Calculated properties

180° domain boundary on (112̄0) in wurtzite InN, {11-20} inversion domain boundary, biaxially strained by +2% in the plane normal to [0001]; HSE06 on r²SCAN+rVV10 geometries (remark: not checked against measurements; small changes of the gap are unreliable); calculated bandgap (of a single domain, on the supercell's k-mesh): 0.63 eV; calculated bandgap (with the walls, on the supercell's k-mesh): 0.65 eV; ΔE_v (relative to single domain): 0.00 eV; conduction band edge energy referenced to the single-domain conduction band edge: 0.02 eV
gas-phase reaction Sb(iBu)3 → Sb(iBu)2 + iBu; a collision-limit estimate on PBE0-D3(BJ) (remark: not checked against measurements); upper-limit estimate of log10(k_∞ / s⁻¹) at T = 200 °C: -4.8; upper-limit estimate of log10(k_∞ / s⁻¹) at T = 300 °C: -0.3; upper-limit estimate of log10(k_∞ / s⁻¹) at T = 400 °C: 2.9
anatase TiO2 with 1 Y for Ti and 1 interstitial H in 8 formula units, lowest arrangement found, stress-free, space group P1, the ideal anatase cell's axes a ≤ b, single domain at 0 K and fixed strain; PBEsol (remark: the same calculation in r2SCAN+rVV10 missed its lab check; the cell is polar, so this may be a frozen ferroelectric's response); dielectric constant along b between fields of ±1 MV/cm: 75.6; induced polarization along b at 1 MV/cm (stiffer sense): 5.62 μC/cm2; energy-storage density W at E = 1 MV/cm (E ∥ b, stiffer polarity): 2.44 J/cm³; induced polarization along b at 1 MV/cm for the field polarity with the larger response: 7.59 μC/cm2; dielectric energy density at 1 MV/cm applied in the more easily polarised sense of the b axis: 3.04 J/cm³
bare (0001) face of ruthenium, reaction C2F3O2* → C2F3O* + O* at a full inhibitor layer of CF3COOH (bound by CF3COOH → C2O2F3* + ½ H2; 6.3 per nm²), simulation cell cross-section 1.57 nm²; RPBE//r²SCAN+rVV10 (remark: r2SCAN+rVV10 missed its lab check on layers' densities and losses; the products may lie far above their lowest places); reaction energy to the adsorbed products: 1.17 eV
diamond-cubic Ge (Fd-3m), Ag on Ge's site; DD-RSH-CAM (remark: an unsure finite-size correction; unreliable, as a larger cell changes the relaxation energy greatly; this method missed its lab check on levels); mean phonon energy E_ph for capture of an electron by the 0 charge state: 23 meV
aqueous Si–Si hydrolysis of the silicon model cluster Si(OH)₃–SiH₃, extra explicit H2O: 4, medium: pure water, mechanism: associative; LC-ωPBE-D3(BJ)/SMD//B3LYP-D4 (remark: this method missed its lab check; in ωB97M-V/SMD it lies below a neighboring minimum, so is no barrier from that side); Gibbs free energy of the first transition state (Si-O bond formation) relative to the separated reactants at 25 °C: 58.1 kJ/mol
reaction Mo(CH2CHCH2)Cp(CO)2(g) + 8 HCOOH(g) → Mo(s) + 18 CO(g) + 13 H2(g); r²SCAN+rVV10//rev-vdW-DF2 (remark: this method missed its lab check, putting depositions too far uphill); reaction energy (electronic): 23.14 eV; reaction free energy at 200 °C with each gas at 1 bar: 5.03 eV; reaction free energy at 300 °C with each gas at 1 bar: 1.98 eV; reaction free energy at 400 °C with each gas at 1 bar: -1.09 eV
a-InGaZnO₄ surface, OH coverage 6.9 nm⁻², reaction O-SiH2(NEt2)* + H2O → O-SiH2(OH)* + HNEt2 (co-reactant's ligand exchange; following O-H* + SiH2(NEt2)2 → O-SiH2(NEt2)* + HNEt2; the grafted Si is bonded to one O of the surface), periodic surface cell, 1.16 nm²; transition-state theory on r²SCAN+rVV10 (remark: this method missed its lab check on barriers; a lower path may exist; one patch of a glass that a learned potential made); log10 of the rate in s⁻¹ per unoccupied site for gas-phase reactant at 1 Torr crossing the barrier at 100 °C: 0.9; log10 of the rate in s⁻¹ per unoccupied site for gas-phase reactant at 1 Torr crossing the barrier at 200 °C: 0.9; log10 of the rate in s⁻¹ per unoccupied site for gas-phase reactant at 1 Torr crossing the barrier at 300 °C: 0.9; log10 of the rate in s⁻¹ per unoccupied site for gas-phase reactant at 1 Torr crossing the barrier at 400 °C: 0.9; log10(k/s⁻¹) from the adsorbed state at 100 °C: 1.3; log10(k/s⁻¹) from the adsorbed state at 200 °C: 3.5
adsorbate-free W (110) facet, C atom (in CH3In; bonded to 3 H and In) of reacted InMe3 (split into CH3In (on W) and 2 × CH3 (on W)), 0.88 nm⁻² coverage; RPBE ΔSCF on r²SCAN+rVV10 geometries (remark: its lab check passed, but had no case like this; other products may be lower; a charge-transfer final state, so the main line may lie higher); E_B(C 1s) (E_F = 0, calibrated to one experimental line): 283.69 eV
amorphous InGaZnO_x (In/Ga/Zn molar ratio 1/1/4), Zn atom (bonded to 4 O; to 3 O without the defect; 3.13 Å from the defect) at an O vacancy holding two H (charge +2; as one H on metal and a hydroxyl; the missing O was bonded to 1 In and 3 Zn; nearest metals Zn at 1.9 Å, Zn at 2.0 Å, Zn at 2.4 Å, In at 2.6 Å and Ga at 3.1 Å); r2SCAN (remark: such values missed their lab check; a learned potential made the glass); ⁶⁷Zn quadrupolar coupling constant C_Q: 30.8 MHz; quadrupolar asymmetry parameter η_Q: 0.72
reaction Al(CH2CHCH2)(N(CH3)2)2* → Al(N(CH3)2)2* + CH2CHCH2* on Al/Co-terminated CoAl(110); harmonic transition-state theory on r²SCAN+rVV10//rev-vdW-DF2 (remark: the same calculation in rev-vdW-DF2 missed its lab check on barriers; the program warned about an electronic state; the slab's lower magnetic state isn't used); log10 of the rate constant of the forward reaction in s⁻¹ at 200 °C: 11.9; log10 of the rate constant of the forward reaction in s⁻¹ at 300 °C: 12.3; log10 of the rate constant of the forward reaction in s⁻¹ at 400 °C: 12.5
amorphous In₂O₃, In atom (with a share of the trapped electrons; neighbours O at 2.12, 2.17, 2.23 and 2.30 Å; nearest metal In at 3.02 Å; 2.59 Å from the defect) at interstitial H (charge -1; as a hydroxyl; nearest metals In at 2.6 Å, In at 2.7 Å, In at 2.7 Å, In at 2.8 Å and In at 2.9 Å); LAK on r²SCAN geometries (remark: such values missed their lab check, which had only other elements; a learned potential made the glass; it may ionize in a larger cell; metals trap two of the electrons, and in HSE06 such forms are almost never as stable as charge +1); quadrupole coupling constant C_Q of ¹¹⁵In: -215 MHz; quadrupolar asymmetry parameter η_Q: 0.57
monoclinic HfO₂ (#14), P atom occupying an O lattice site (P_O), charge 0, spin 1/2, on the O site with 3 Hf at a mean 2.08 Å, about C1 symmetry, nucleus: O with 3 Hf at 2.02 to 2.25 Å, 2.63 Å from the atom with the most spin; HSE06 (remark: this charge is never the stable one); local p-channel spin population (PAW-sphere projection): 0.049 electrons
amorphous Al2O3 with 7.2 OH per nm², surface O atom (bonded to H and 2 Al; donating an H bond to O; 2.5 Å below the adsorbate-free surface's top heavy atom) beside intact adsorbed AlHMe2, coverage 0.90 per nm²; r²SCAN on r²SCAN+rVV10 geometries (remark: one small patch, and a learned potential made the glass; the surface is metastable, as it has a lower form; a bond of the surface opens); ground-state Bader charge of O: -1.57 e; final-state partial charge on O from Bader analysis, including the charge of the core hole: -0.92 e
clean h-La₂O₃(0001) surface, N atom (in C2H6N; bonded to 2 C, and to 2 La of the surface) of the adsorbed product of the step Hf(NMe2)4 → Hf(NMe2)3* + NMe2*, 0.83 nm⁻² coverage; r²SCAN ΔSCF on r²SCAN+rVV10 geometries (remark: not checked against measurements; the product may have lower forms); ΔBE_initial(N 1s) relative to N bound to 2 C and Hf in gas-phase TDMAHf: 0.01 eV
CH₂CCHCH* dissociation to CH₂CCHC* + H* at the (111) surface of iridium; rev-vdW-DF2 (remark: not checked against measurements); reaction energy at infinite separation of the adsorbed species: -0.01 eV